First-principles data

Q: What does PBEsol + Landauer transport give for the Σ3 (111) symmetric tilt grain boundary about the [1-10] axis in CsCl-type RuAl, with Mg substituting for Ru (1.62 solutes per nm² of boundary) (remark: the same calculation in r2SCAN missed its lab check on pure metals' clean boundaries; may not be converged)?
A: The specific resistance added to the clean boundary's is 0.090 fΩ m², the specific resistance is 1.59 fΩ m², the mean electron reflection probability is 68.7 % and the Landauer conductance per area is 0.4322 ×10¹⁵ S/m².

Task: estimate the r2SCAN + Landauer transport result for L1₂ Al3Sc Σ3 (112)[1-10] symmetric tilt grain boundary with Co replacing Al (1.22 solutes per nm² of boundary) (remark: this method missed its lab check on pure metals' clean boundaries; what a magnetic solute adds depends strongly on the functional; the functionals differ on the solute's moment; may not be converged).
Answer: specific resistance added to the clean boundary's 0.28 fΩ m², specific resistance 2.05 fΩ m², mean electron reflection probability 53.6 % and Landauer conductance per area 0.2610 ×10¹⁵ S/m²

Q: What does LAK + Landauer transport give for Cu at the Σ = 5 (310)[001] symmetric tilt grain boundary in bcc W (replacing W, 1.26 solute atoms per nm²) (remark: the same calculation in r2SCAN missed its lab check on pure metals' clean boundaries; may not be converged)?
A: The specific resistance added to the clean boundary's is 0.25 fΩ m², the specific resistance is 1.54 fΩ m², the mean electron reflection probability is 54.0 % and the Landauer conductance per area is 0.3517 ×10¹⁵ S/m².

Q: What does r2SCAN + Landauer transport give for Mn substituting for Co at the Σ9 (221)[1-10] symmetric tilt grain boundary of fluorite CoSi2 (0.79 solutes per nm² of boundary) (remark: this method missed its lab check on pure metals' clean boundaries; a lower, rearranged form isn't counted; what a magnetic solute adds depends strongly on the functional; the functionals differ on the solute's moment; may not be converged)?
A: The specific resistance added to the clean boundary's is -0.14 fΩ m², the specific resistance is 1.84 fΩ m², the mean electron reflection probability is 59.9 % and the Landauer conductance per area is 0.3257 ×10¹⁵ S/m².

Task: estimate the PBEsol + Landauer transport result for Si at the Σ27 (115)[1-10] symmetric tilt grain boundary of fcc Cu (replacing Cu, 1.0 solute atoms per nm²) (remark: the same calculation in r2SCAN missed its lab check on pure metals' clean boundaries; may depend on the cell's size; may not be converged; the boundary changed form in its last relaxation).
Answer: specific resistance added to the clean boundary's 0.039 fΩ m², specific resistance 0.160 fΩ m², mean electron reflection probability 15.4 % and Landauer conductance per area 0.9586 ×10¹⁵ S/m²

Q: What does LDA + Landauer transport give for a CsCl-type NiAl bicrystal with Co-for-Al substitution at its Σ5 (210)[001] symmetric tilt boundary (2.73 solutes per nm² of boundary) (remark: the same calculation in r2SCAN missed its lab check on pure metals' clean boundaries; what a magnetic solute adds depends strongly on the functional; the functionals differ on the solute's moment; may not be converged)?
A: The specific resistance added to the clean boundary's is 0.214 fΩ m², the specific resistance is 0.988 fΩ m², the mean electron reflection probability is 50.3 % and the Landauer conductance per area is 0.5091 ×10¹⁵ S/m².

Task: estimate the PBEsol + Landauer transport result for Zn substituting for Al at the Σ5 (310)[001] symmetric tilt grain boundary in θ-CuAl2 (1.1 solute atoms per nm²) (remark: the same calculation in r2SCAN missed its lab check on pure metals' clean boundaries; may include another fault beside the boundary; may not be converged).
Answer: specific resistance added to the clean boundary's 0.010 fΩ m², specific resistance 0.457 fΩ m², mean electron reflection probability 30.4 % and Landauer conductance per area 0.6654 ×10¹⁵ S/m²

Task: estimate the LAK + Landauer transport result for Ni at a (20-21)[1-210] STGB in hcp Ru (replacing Ru, 4.18 solute atoms per nm²) (remark: the same calculation in r2SCAN missed its lab check on pure metals' clean boundaries; may not be converged).
Answer: specific resistance added to the clean boundary's 0.237 fΩ m², specific resistance 0.703 fΩ m², mean electron reflection probability 51.4 % and Landauer conductance per area 0.7314 ×10¹⁵ S/m²

Task: estimate the r2SCAN + Landauer transport result for the Ru-doped Σ5 (001) twist grain boundary of fcc Ir (replacing Ir, 2.71 solute atoms per nm²) (remark: this method missed its lab check on pure metals' clean boundaries; may not be converged).
Answer: specific resistance added to the clean boundary's 0.028 fΩ m², specific resistance 0.632 fΩ m², mean electron reflection probability 56.1 % and Landauer conductance per area 0.8887 ×10¹⁵ S/m²

Q: What does PBEsol + Landauer transport give for Zn on the Ti sublattice at the (131) twin in C54 TiSi2 (solute loading 1.37 atoms nm⁻², a the shortest axis, c the longest) (remark: the same calculation in r2SCAN missed its lab check on pure metals' clean boundaries; may not be converged)?
A: The specific resistance added to the clean boundary's is 0.15 fΩ m², the specific resistance is 2.07 fΩ m², the mean electron reflection probability is 56.3 % and the Landauer conductance per area is 0.2719 ×10¹⁵ S/m².

Q: What does r2SCAN + Landauer transport give for Cu at the Σ19 (331)[1-10] symmetric tilt grain boundary in fcc Al (at interstitial sites, 5.75 atoms nm⁻² of solute) (remark: this method missed its lab check on pure metals' clean boundaries; may not be converged)?
A: The specific resistance added to the clean boundary's is 0.088 fΩ m², the specific resistance is 0.461 fΩ m², the mean electron reflection probability is 38.7 % and the Landauer conductance per area is 0.8401 ×10¹⁵ S/m².

Q: What does PBEsol + Landauer transport give for Mg at the Σ9 (221)[1-10] symmetric tilt grain boundary in fcc Rh (substituting for Rh, 4.62 solute atoms per nm²) (remark: the same calculation in r2SCAN missed its lab check on pure metals' clean boundaries; may not be converged)?
A: The specific resistance added to the clean boundary's is 0.268 fΩ m², the specific resistance is 0.675 fΩ m², the mean electron reflection probability is 60.2 % and the Landauer conductance per area is 0.8922 ×10¹⁵ S/m².

Task: estimate the r2SCAN + Landauer transport result for Ti at the Σ9 (221)[1-10] symmetric tilt grain boundary in bcc Mo (substituting for Mo, 3.36 solute atoms per nm²) (remark: this method missed its lab check on pure metals' clean boundaries; may not be converged).
Answer: specific resistance added to the clean boundary's -0.077 fΩ m², specific resistance 0.816 fΩ m², mean electron reflection probability 49.5 % and Landauer conductance per area 0.6059 ×10¹⁵ S/m²

Q: What does LDA + Landauer transport give for Mn replacing Si at a (011) twin boundary in NiSi (MnP-type) (1.51 solutes per nm² of boundary) (remark: the same calculation in r2SCAN missed its lab check on pure metals' clean boundaries; the solute hardly binds there; the solute's site lies off the boundary plane; what a magnetic solute adds depends strongly on the functional; may not be converged)?
A: The specific resistance added to the clean boundary's is 0.38 fΩ m², the specific resistance is 2.14 fΩ m², the mean electron reflection probability is 55.0 % and the Landauer conductance per area is 0.2571 ×10¹⁵ S/m².